Computed values

Compound	System	Theory	Remark	Defect binding energy at the domain wall, where positive values favour binding [eV]	abs(ΔE) between the two domains [eV]
substitutional Mg on the Al site with a paired N vacancy at the 180° domain boundary on the (11-20) plane in wurtzite AlN	the armchair inversion boundary, charge +2, defect at (0.333, 0.667, 0) and (-0.333, 0.333, 0) of the non-polar parent's cell, one defect per 107 Å² of wall	HSE06 on r2SCAN+rVV10 geometries	not checked against measurements; uncorrected for its images' field, which can attract the wall	0.296	0.000
tetragonal PbTiO3, 180° DW, (110) wall plane, V_O at the wall	with a and b clamped to SrTiO3, charge +2, defect at (0.5, 0.5, 0) of the non-polar parent's cell, one defect per 91 Å² of wall	r2SCAN on r2SCAN+rVV10 geometries	not checked against measurements; uncorrected for its images' field, which can attract the wall	0.279	0.001